According to DFT (PBEsol), AlIn<sub>2</sub>Y [P4/mmm, No. 123] (remark: doubtful: it includes the strain energy of another functional's geometry) has a mixing energy relative to YAl<sub>3</sub> and YIn<sub>3</sub> in the Pm-3m structure of 38.28 meV per atom.